Crystal; Symmetry; Case; Theory; Fe magnetic moment at the saddle point [μ_B]
HfC; Fm-3m; Fe migration by the interstitial mechanism; RPBE on r2SCAN geometries; 1.30